Computed values

Compound & Space group & Case & Functional & Lowest Γ-point phonon frequency excluding acoustic modes (imaginary reported as negative) [cm⁻¹] \\
\hline
half-Heusler MgNiBi & F-43m & at 1 GPa & CHGNet 0.3.0 (machine-learned potential) & 91.42 \\
Cu2ScAlO4 & P-3m1 & - & revPBE & 45.56 \\
TaNbCSi & R3m & - & PBE & 136.3 \\
HfTa$_2$Nb$_4$N$_7$ & C2/m, monoclinic & - & SevenNet-0 (machine-learned potential) & 71.37 \\
ordered CsSn$_{0.5}$Ge$_{0.5}$I$_3$ & P4/mmm, tetragonal & - & PET-MAD-S 1.6 (machine-learned potential) & -98.71 \\
dhcp Al & P6$_3$/mmc, hexagonal & (0001) plane strained biaxially by +1% & PET-OMat-S (machine-learned potential) & 76.37 \\
TlAlSSe & R3m, rhombohedral & (0001) plane strained biaxially by +1.5% & optB88-vdW & 46.29 \\
Pb2GeSiO8 & C2/m & - & PET-MAD-S 1.6 (machine-learned potential) & 75.38 \\